formula  symmetry  theory  surface energy γ [J/m²]
Ta3TiO6(3-1-21)  R-3, rhombohedral  r2SCAN meta-GGA  1.23
Ga3BAs4(2 3 0)  Pmn21, orthorhombic  r2SCAN meta-GGA  0.67
orthorhombic Mo2C(1 1 0)  -  r2SCAN meta-GGA  2.99
C8O15S(10-14)  R3, rhombohedral  r2SCAN+rVV10  0.12